## La2Pd4Ga3Si (space group C222), neutral Si-on-Ga antisite (4-fold site), 30-atom cell
r2SCAN results
N(E) within ~0.4 eV of EF: 0.539 states/eV per atom

## W2V2S5Te3 (space group Pm)
HSE06+D3(BJ) results
N(E) within ~0.4 eV of EF: 0.371 states/eV per atom

## Rh8Al (space group I4/mmm)
PBEsol results
N(E) within ~0.4 eV of EF: 1.361 states/eV per atom

## Sc3SnO (space group Pm-3m), neutral scandium vacancy defect (v_Sc), cell size N_atoms = 35
PBEsol results
N(E) within ~0.4 eV of EF: 0.895 states/eV per atom